DFT results

Crystal; Symmetry; Case; Theory; Result
orthorhombic CsBa2Ir2Si7; Cmcm, No. 63; -; DFT (PBEsol); "specific surface energy of the easiest face in its most favourable termination 0.04 J/m2; work function ϕ of the energetically favoured termination of the easiest-to-form crystal face 1.34 eV"
rhombohedral BaSc2Cu9; R-3m, No. 166; -; r2SCAN meta-GGA; specific surface energy of the easiest face in its most favourable termination 0.31 J/m2
orthorhombic RaLaY4O8; Pmn21, No. 31; -; r2SCAN meta-GGA; "specific surface energy of the easiest face in its most favourable termination 0.42 J/m2; work function ϕ of the energetically favoured termination of the easiest-to-form crystal face 1.84 eV"
hexagonal Hf2Fe3Si; P63/mmc, No. 194; element: Si; r2SCAN meta-GGA; "specific surface energy of the easiest face in its most favourable termination 2.19 J/m2; Si fraction of the lowest-energy surface in top view 34 %"
monoclinic Y2IrGe2; C2/m, No. 12; element: Ir; r2SCAN meta-GGA; "specific surface energy of the easiest face in its most favourable termination 1.01 J/m2; work function ϕ of the energetically favoured termination of the easiest-to-form crystal face 2.80 eV; Ir fraction of the lowest-energy surface in top view 16 %"
tetragonal BaAc5Sb2Te4; P4/mmm, No. 123; -; r²SCAN+rVV10; "specific surface energy of the easiest face in its most favourable termination 0.40 J/m2; work function ϕ of the energetically favoured termination of the easiest-to-form crystal face 2.09 eV"
Cu2O; Pn-3m; -; r²SCAN+rVV10; "specific surface energy of the easiest face in its most favourable termination 0.76 J/m2; work function ϕ of the energetically favoured termination of the easiest-to-form crystal face 5.24 eV"
Ca4HfO4; P4/nmm; -; r2SCAN meta-GGA; specific surface energy of the easiest face in its most favourable termination 0.76 J/m2